Compound	Space group	Case	Method	Result
SnPt5Eu	R-3, rhombohedral	-	PBE+U	net magnetic moment μ 0.98 μB/atom
TiMoC2	P3m1, trigonal	in the MoSiC2 lattice	DFT-LDA	mean density of states in a window of roughly ±0.2 eV centred on E_F 0.515 states/eV per atom